Simulation summary

Rb3TbY2Te6 in C2/m by r²SCAN+rVV10 shifted to the HSE06 gap (remark: 4f levels left out) → computed absorption edge offset above E_g 0.95 eV, threshold energy for direct absorption of 10 per micrometer 2.98 eV, 589 nm absorption coefficient due to k-conserving transitions 0.00 per μm, ideal solar cell efficiency η (thickness L = 0.5 μm, direct absorption) 3.4 %
TcSnBr6 in No. 12 by r²SCAN+rVV10 shifted to the HSE06 gap → computed absorption edge offset above E_g 0.05 eV, threshold energy for direct absorption of 10 per micrometer 1.48 eV, 589 nm absorption coefficient due to k-conserving transitions 14 per μm, ideal solar cell efficiency η (thickness L = 0.5 μm, direct absorption) 31.9 %
ErTb2Tl3Se6 in No. 12 by r²SCAN+rVV10 shifted to the HSE06 gap (remark: 4f levels left out) → computed absorption edge offset above E_g 1.16 eV, threshold energy for direct absorption of 10 per micrometer 3.42 eV, 589 nm absorption coefficient due to k-conserving transitions 0.00 per μm, ideal solar cell efficiency η (thickness L = 0.5 μm, direct absorption) 3.7 %
PuPaAc2N6 in No. 14 by r²SCAN shifted to the HSE06 gap → computed absorption edge offset above E_g 0.34 eV, threshold energy for direct absorption of 10 per micrometer 2.42 eV, 589 nm absorption coefficient due to k-conserving transitions 0.21 per μm, ideal solar cell efficiency η (thickness L = 0.5 μm, direct absorption) 16.0 %
UGaBr5 in No. 15 by r²SCAN+U shifted to the HSE06 gap → computed absorption edge offset above E_g 0.15 eV, threshold energy for direct absorption of 10 per micrometer 3.98 eV, 589 nm absorption coefficient due to k-conserving transitions 0.00 per μm, ideal solar cell efficiency η (thickness L = 0.5 μm, direct absorption) 7.3 %
PuScAcO6 in No. 163 by r²SCAN shifted to the HSE06 gap → computed absorption edge offset above E_g 0.14 eV, threshold energy for direct absorption of 10 per micrometer 3.49 eV, 589 nm absorption coefficient due to k-conserving transitions 0.00 per μm, ideal solar cell efficiency η (thickness L = 0.5 μm, direct absorption) 4.6 %
FeRb2SbF6 in No. 139 by r²SCAN+U shifted to the HSE06 gap → computed absorption edge offset above E_g 0.07 eV, threshold energy for direct absorption of 10 per micrometer 3.60 eV, 589 nm absorption coefficient due to k-conserving transitions 0.087 per μm, ideal solar cell efficiency η (thickness L = 0.5 μm, direct absorption) 4.7 %
Ho2SiAt2 in R-3m by r²SCAN+rVV10 shifted to the HSE06 gap (remark: 4f levels left out) → computed absorption edge offset above E_g 0.50 eV, threshold energy for direct absorption of 10 per micrometer 0.92 eV, ideal solar cell efficiency η (thickness L = 0.5 μm, direct absorption) 6.2 %